First-principles data

[r2SCAN+rVV10] tetragonal NiRb₂Br₆ (I4/mmm): mean atomic volume = 29.2 Å3/atom
[Boltzmann equation in PBEsol] sulvanite copper niobium selenide (P4̄3m), temperature: 300: average lattice thermal conductivity at 300 K (PBEsol) = 6.00 W m-1 K-1